DFT results

| Compound | Symmetry | Case | Functional | Result |
|---|---|---|---|---|
| vanadium diphosphide (VP2) | C2/m, #12 | - | r2SCAN | shear modulus 130 GPa; Young's modulus 307 GPa |
| MgAs2O6 | P-31m, #162 | (10-12) facet | r2SCAN | surface energy 0.9 J/m2 |
| TlPbMn2SeBr5 | Amm2 | - | r²SCAN+U+rVV10 | volume 28 Å³/atom |
| Tm2BiO2 | I4/mmm, #139 | - | r2SCAN | density 10.03 g/cm³; energy above competing phases -69 meV/atom; states at Fermi level 0.11 per eV per atom |